## gaseous TaCl3I, name: trichloroiodotantalum
ωB97M-V//ωB97X-D3(BJ) results
remark: not checked against measurements; probably a little low, as the bonds to iodine come out too short
EA_v: 1.82 eV
vertical detachment energy of the anion: 2.42 eV

## Hf0.5Zr0.5O2 in the tetragonal P42/nmc structure with Y replacing 6.25% of the cations and F replacing 3.12% of the anions, stress-free, one quasi-random Hf15Zr15Y2O62F2 cell
HSE06 results
remark: the same calculation in r2SCAN+rVV10 missed its lab check; the tetragonal cell is distorted, and is tetragonal only on average
mean static k value at fixed strain: 37.3
smallest principal component of the clamped static dielectric tensor: 20.0
second-largest principal static permittivity at constant strain: 36.4
maximum principal static dielectric constant, strain-clamped: 55.6

## a-Si3N4 surface model with 4.3 NH2 sites and 4.3 NH sites per nm², etch step (*N)SiF3 + H2O(g) → *NH + SiF3(OH)(g) (H2O breaking the last Si-N back bond; once the site has reacted with 2 HF; the site also has a dative bond to *NH2), at the Si that starts bonded to F at 1.61, F at 1.61, F at 1.63, N at 1.73 and N at 2.15 Å, whose 1.73 Å bond breaks, 1.16 nm² cell
HSE06-D3(BJ)//r²SCAN+rVV10 with a ωB97M-V cluster correction results
remark: r2SCAN+rVV10 missed its lab check on barriers; its edge-sharing tetrahedra may be unusually reactive; one patch of a glass that a learned potential made; one site of one small amorphous model; the surface is metastable, as it has a lower form
activation energy from the adsorbed state: 1.29 eV
E(TS) − E(separated reactants): 0.89 eV
E(TS) − E(adsorbed products): 1.66 eV

## cyclo[CH(SiCl2)CHCHCHCH] adsorbed on Si-terminated MnP-type RhSi(011) (axes b < a < c)
rev-vdW-DF2 results
q_ads (Bader): -1.07 e
work-function difference between the surface with and without the adsorbate, one adsorbate per 1.58 nm²: -0.17 eV
harmonic ν_max of the adsorbate: 3097 1/cm

## hydroxylated m-HfO2(-111) slab with 2.3 singly coordinated and 2.3 bridge-bonded OH groups per nm² of surface, surface Hf atom (bonded to 6 O, and to C of the adsorbate; 1.6 Å below the adsorbate-free surface's top heavy atom) beside intact adsorbed AlEt3, coverage 0.76 per nm²
r²SCAN ΔSCF on r²SCAN+rVV10 geometries results
remark: its lab check passed, but had no case like this; a bond of the surface opens; less sure for a transition metal in a compound
Hf 4f7/2 core-level shift with respect to the substrate line: 0.03 eV
initial-state contribution to the substrate-referenced hafnium 4f7/2 binding-energy shift: 0.06 eV
final-state contribution to the Hf 4f7/2 core-level shift relative to the substrate peak: -0.03 eV

## clean α-Al2O3(0001), O atom (in C2H7OSi; bonded to H and Si, and to Al of the surface) of reacted SiMe3(OH) (split into C2H7OSi (on Al and O) and CH3 (on Al)), coverage 0.73 per nm²
r²SCAN on r²SCAN+rVV10 geometries results
remark: other products may be lower
atoms-in-molecules (AIM) charge on O in the ground state: -1.49 e
Bader charge on core-ionised O, counting the hole's positive charge: -0.90 e
adsorbate's uptake of Bader electrons in response to core ionisation (overstates the charge transfer): 0.14

## reaction Ir(C2H4)2(acac)* + O* → Ir(CH3C(O)CC(CH3)O)(C2H4)2* + OH* on Ir(211), acac: acetylacetonate
RPBE//rev-vdW-DF2 results
remark: this method puts whole depositions too far uphill
ΔE of reaction with adsorbates at infinite separation: -1.14 eV

## the gas-phase dissociative electron attachment e⁻ + Mo(NtBu)2H → Mo(NtBu)2⁻ + H
ωB97M-V//ωB97X-D3(BJ) results
remark: not checked against measurements
thermodynamic energy threshold E_thr at 0 K: 1.74 eV